First-principles data

HoCoCd2Ga3 in P-4m2, +1.5% biaxial strain in the (001) plane by GGA-PBE => average DOS within approximately ±0.2 eV of the Fermi level 0.804 states/eV per atom, electron spin polarization in an energy window around E_F -37.30 %, largest local magnetic moment (spin contribution) 3.568 Bohr magnetons, strain energy 2.693 meV/atom, ⟨σ_∥⟩ (tension positive) 1.532 GPa
L10 NiFe by r²SCAN => average DOS within approximately ±0.2 eV of the Fermi level 0.593 states/eV per atom, average band velocity magnitude at E_F 5.315 10⁵ m/s, electron spin polarization in an energy window around E_F -56.59 %, largest local magnetic moment (spin contribution) 2.912 Bohr magnetons [experimental value: Fe0.5Ni0.5 (alloy, Fm-3m): ordered moment = 2.6 μB (for Fe, neutron diffraction and magnetometry)]
Ru2FePb in Fm-3m by GGA-PBEsol (remark: doubtful) => average DOS within approximately ±0.2 eV of the Fermi level 0.565 states/eV per atom, electron spin polarization in an energy window around E_F 51.37 %
C15 ZrV2 in Fd-3m by AM05 => average DOS within approximately ±0.2 eV of the Fermi level 1.956 states/eV per atom
NaLaTa2O6 in P4/mmm by LDA => average DOS within approximately ±0.2 eV of the Fermi level 0.274 states/eV per atom
TiNbVSi6 in P2 by LDA => average DOS within approximately ±0.2 eV of the Fermi level 0.298 states/eV per atom
YCo2Ge2 in I4/mmm by LDA => average DOS within approximately ±0.2 eV of the Fermi level 0.669 states/eV per atom
W3Mo in R-3m, -1% biaxial strain in the (0001) plane by r²SCAN => average DOS within approximately ±0.2 eV of the Fermi level 0.434 states/eV per atom, average band velocity magnitude at E_F 8.156 10⁵ m/s, strain energy 5.548 meV/atom, ⟨σ_∥⟩ (tension positive) -5.458 GPa
PtAg4 in Im-3m, on the lattice of PtHg4 by GGA-PBEsol => average DOS within approximately ±0.2 eV of the Fermi level 0.285 states/eV per atom
1T-tantalum(IV) sulfide by r2SCAN+rVV10 => average DOS within approximately ±0.2 eV of the Fermi level 0.498 states/eV per atom, average band velocity magnitude at E_F 5.340 10⁵ m/s
LaIr3Ge2 in P6/mmm, -1.5% uniaxial strain along [1-100] by GGA-PBEsol => average DOS within approximately ±0.2 eV of the Fermi level 0.360 states/eV per atom, strain energy 3.597 meV/atom, axial stress under uniaxial loading (tensile positive) -4.360 GPa
ZnMn5Ir2 in Amm2, on the lattice of MgMn5Ir2 by LAK => average DOS within approximately ±0.2 eV of the Fermi level 0.723 states/eV per atom, electron spin polarization in an energy window around E_F -9.00 %, largest local magnetic moment (spin contribution) 3.806 Bohr magnetons
Fe4Co3 in R3 by GGA-PBE => average DOS within approximately ±0.2 eV of the Fermi level 1.011 states/eV per atom, electron spin polarization in an energy window around E_F -59.83 %, largest local magnetic moment (spin contribution) 2.551 Bohr magnetons
PdPtNi2 in Cmmm by revPBE => average DOS within approximately ±0.2 eV of the Fermi level 1.521 states/eV per atom, average band velocity magnitude at E_F 2.666 10⁵ m/s, electron spin polarization in an energy window around E_F -65.73 %, largest local magnetic moment (spin contribution) 0.779 Bohr magnetons
Ag2PbHfO4 in P-3m1 by r²SCAN => average DOS within approximately ±0.2 eV of the Fermi level 0.425 states/eV per atom
Sr2N in R-3m, +2.4% uniaxial strain along [0001], other dimensions held by GGA-PBEsol => average DOS within approximately ±0.2 eV of the Fermi level 0.309 states/eV per atom, average band velocity magnitude at E_F 4.818 10⁵ m/s, strain energy 2.123 meV/atom, axial stress under uniaxial loading (tensile positive) 0.998 GPa
Hf2Zr2CN2 in R3m, +1.5% biaxial strain in the (0001) plane by GGA-PBE => average DOS within approximately ±0.2 eV of the Fermi level 0.438 states/eV per atom, strain energy 7.757 meV/atom, ⟨σ_∥⟩ (tension positive) 5.847 GPa
MoRe in R-3m by r²SCAN => average DOS within approximately ±0.2 eV of the Fermi level 0.838 states/eV per atom, average band velocity magnitude at E_F 6.620 10⁵ m/s
C15 NbCr2 in Fd-3m, +2% biaxial strain in the (111) plane, other dimensions held by GGA-PBE => average DOS within approximately ±0.2 eV of the Fermi level 1.130 states/eV per atom, strain energy 15.49 meV/atom, ⟨σ_∥⟩ (tension positive) 9.234 GPa
Pt2Pd2GeSi3 in Pm, on the lattice of Pt2Ni2GeSi3 by WC => average DOS within approximately ±0.2 eV of the Fermi level 0.239 states/eV per atom
MoReS4, 2D sheet, +0.75% biaxial strain in its plane by LDA (VWN) => average DOS within approximately ±0.2 eV of the Fermi level 0.581 states/eV per atom
MoAg in Cmmm, -1% uniaxial strain along [001] by LDA => average DOS within approximately ±0.2 eV of the Fermi level 0.728 states/eV per atom, strain energy 1.202 meV/atom, axial stress under uniaxial loading (tensile positive) -1.012 GPa
TiCu in Amm2 by r²SCAN => average DOS within approximately ±0.2 eV of the Fermi level 0.945 states/eV per atom
Mn6AlBSb in P-6 by r²SCAN => average DOS within approximately ±0.2 eV of the Fermi level 0.548 states/eV per atom, electron spin polarization in an energy window around E_F -25.11 %, largest local magnetic moment (spin contribution) 3.215 Bohr magnetons